Computed values

According to DFT (r2SCAN), tetragonal V2Pd3 (#139) has a vanadium 3d occupation number per atom of 3.8, a normalized first moment of the occupied V 3d projected density of states about EF of -1.80 eV, a palladium 4d occupation number per atom of 9.3 and a normalized first moment of the occupied Pd 4d projected density of states about EF of -3.47 eV.

According to r²SCAN+rVV10, triclinic C13H13N3O3 (#2) has a carbon 2p occupation number per atom of 2.7, a C 2p-band center vs. VBM (occupied states) of -5.67 eV, a hydrogen 1s occupation number per atom of 0.7, a H 1s-band center vs. VBM (occupied states) of -6.32 eV, an oxygen 2p occupation number per atom of 4.3 and an O 2p-band center vs. VBM (occupied states) of -4.63 eV.

According to DFT (r2SCAN), cubic Ra2CeOsO6 (#225) has a cerium 5d occupation number per atom of 1.6, a normalized first moment of the occupied Ce 5d projected density of states about EF of -5.09 eV, a cerium 4f occupation number per atom of 1.0, a normalized first moment of the occupied Ce 4f projected density of states about EF of -2.54 eV, an osmium 5d occupation number per atom of 5.5 and a normalized first moment of the occupied Os 5d projected density of states about EF of -4.44 eV.

According to DFT (r2SCAN), orthorhombic BaIrSi2 (#20) has a barium 5p occupation number per atom of 5.9, a normalized first moment of the occupied Ba 5p projected density of states about EF of -13.73 eV, an iridium 5d occupation number per atom of 8.2, a normalized first moment of the occupied Ir 5d projected density of states about EF of -3.33 eV, a silicon 3p occupation number per atom of 3.0 and a normalized first moment of the occupied Si 3p projected density of states about EF of -3.64 eV.

At the DFT (r2SCAN) level, tetragonal YPd8Pt4 (#139) shows an yttrium 4d occupation number per atom of 1.7, a normalized first moment of the occupied Y 4d projected density of states about EF of -2.85 eV, a palladium 4d occupation number per atom of 9.3, a normalized first moment of the occupied Pd 4d projected density of states about EF of -2.50 eV, a platinum 5d occupation number per atom of 8.9 and a normalized first moment of the occupied Pt 5d projected density of states about EF of -3.41 eV.

At the DFT (r2SCAN) level, Ni5Cu2Zn5 (C2/m) shows a nickel 3d occupation number per atom of 9.1, a normalized first moment of the occupied Ni 3d projected density of states about EF of -1.61 eV, a copper 3d occupation number per atom of 9.8, a normalized first moment of the occupied Cu 3d projected density of states about EF of -3.27 eV, a zinc 3d occupation number per atom of 10 and a normalized first moment of the occupied Zn 3d projected density of states about EF of -7.56 eV.

According to r²SCAN+rVV10, monoclinic RbNa2TlI4 (#10) has a rubidium 4p occupation number per atom of 6.0, a Rb 4p-band center vs. VBM (occupied states) of -9.99 eV, a thallium 6s occupation number per atom of 2.0, a Tl 6s-band center vs. VBM (occupied states) of -3.93 eV, a thallium 6p occupation number per atom of 0.9 and an iodine 5p occupation number per atom of 5.6.

According to r²SCAN+rVV10, monoclinic HgAs2 (#12) has a mercury 5d occupation number per atom of 9.9, a normalized first moment of the occupied Hg 5d projected density of states about EF of -7.33 eV, an arsenic 4s occupation number per atom of 1.8, a normalized first moment of the occupied As 4s projected density of states about EF of -10.85 eV, an arsenic 4p occupation number per atom of 3.4 and a normalized first moment of the occupied As 4p projected density of states about EF of -3.66 eV.

At the DFT (r2SCAN) level, monoclinic LiPtF5 (#15) shows a platinum 5d occupation number per atom of 7.3, a Pt 5d-band center vs. VBM (occupied states) of -3.56 eV, a fluorine 2p occupation number per atom of 5.6 and a F 2p-band center vs. VBM (occupied states) of -3.60 eV.

According to DFT (r2SCAN), Ag2MoI4O14 (C2/c) has a silver 4d occupation number per atom of 9.9, an Ag 4d-band center vs. VBM (occupied states) of -1.21 eV, a molybdenum 4d occupation number per atom of 3.4, a Mo 4d-band center vs. VBM (occupied states) of -5.16 eV, an iodine 5p occupation number per atom of 2.2 and an I 5p-band center vs. VBM (occupied states) of -6.09 eV.

At the DFT (r2SCAN) level, MgAg4Ga2 (I4/mmm) shows a silver 4d occupation number per atom of 9.8, a normalized first moment of the occupied Ag 4d projected density of states about EF of -5.46 eV, a gallium 4s occupation number per atom of 1.3, a normalized first moment of the occupied Ga 4s projected density of states about EF of -7.02 eV, a gallium 4p occupation number per atom of 2.7 and a normalized first moment of the occupied Ga 4p projected density of states about EF of -3.79 eV.

At the DFT (r2SCAN) level, monoclinic La5TaN6 (#12) shows a lanthanum 5d occupation number per atom of 1.5, a normalized first moment of the occupied La 5d projected density of states about EF of -2.94 eV, a lanthanum 4f occupation number per atom of 0.2, a normalized first moment of the occupied La 4f projected density of states about EF of -2.47 eV, a tantalum 5d occupation number per atom of 2.7 and a normalized first moment of the occupied Ta 5d projected density of states about EF of -3.96 eV.

At the DFT (r2SCAN) level, Ba8Au3N (C222) shows a barium 5p occupation number per atom of 6.0, a normalized first moment of the occupied Ba 5p projected density of states about EF of -14.50 eV, a gold 5d occupation number per atom of 9.8, a normalized first moment of the occupied Au 5d projected density of states about EF of -4.90 eV, a nitrogen 2p occupation number per atom of 4.8 and a normalized first moment of the occupied N 2p projected density of states about EF of -2.12 eV.

According to DFT (r2SCAN), MgAu6Ga (P4/mmm) has a gold 5d occupation number per atom of 9.7, a normalized first moment of the occupied Au 5d projected density of states about EF of -4.77 eV, a gallium 4s occupation number per atom of 1.5, a normalized first moment of the occupied Ga 4s projected density of states about EF of -6.35 eV, a gallium 4p occupation number per atom of 2.5 and a normalized first moment of the occupied Ga 4p projected density of states about EF of -4.17 eV.

At the r²SCAN+rVV10 level, orthorhombic RbMnAuS2 (#67) shows a sulfur 3p occupation number per atom of 5.0 and a S 3p-band center vs. VBM (occupied states) of -3.16 eV.

At the DFT (r2SCAN) level, tetragonal ScFePt6 (#123) shows a scandium 3d occupation number per atom of 1.9, a normalized first moment of the occupied Sc 3d projected density of states about EF of -3.16 eV, an iron 3d occupation number per atom of 6.3, a normalized first moment of the occupied Fe 3d projected density of states about EF of -4.31 eV, a platinum 5d occupation number per atom of 9.0 and a normalized first moment of the occupied Pt 5d projected density of states about EF of -3.53 eV.